Simulation summary

ordered TlI0.8Cl0.2 (space group I4, tetragonal) by DFT-HSE06 → calculated band-gap energy 2.7 eV
C5H4O2 (space group Pna21) by DFT-HSE06 → calculated band-gap energy 4.0 eV
Eu5FO12Si3 (space group P-1, triclinic) by DFT-HSE06 → calculated band-gap energy 0.1 eV
ordered KSbSe0.5S1.5 (space group P1, triclinic) by DFT-HSE06 → calculated band-gap energy 2.0 eV